cubic MgTaIr₂ (#225) by LDA → density of states N(E) averaged over approximately EF ± 0.2 eV 0.906 states/eV per atom, mean carrier speed at the Fermi energy 3.184 10⁵ m/s
orthorhombic Ta₂Nb₃Au (#65) by r²SCAN → density of states N(E) averaged over approximately EF ± 0.2 eV 0.926 states/eV per atom, arithmetic mean of the Voigt and Reuss shear moduli 61.40 GPa, Hill-averaged Young's modulus 166.5 GPa, VRH Poisson's ratio 0.356, longitudinal sound speed in the polycrystalline material 4.588 km s⁻¹, isotropic aggregate VS 2.171 km s⁻¹